Crystal	Symmetry	Method	Elastic stiffness coefficient c13 [GPa]	Elastic stiffness coefficient c33 [GPa]	Elastic stiffness coefficient c44 [GPa]	Intraband plasma frequency ω_p (isotropic average) [eV]	Drude ħω_p (ab-plane component) [eV]	c-axis Drude plasma frequency [eV]
rhombohedral LuScAsTe	R3m, #160	GGA-PBEsol	51.32	147.8	63.85	3.101	3.615	1.650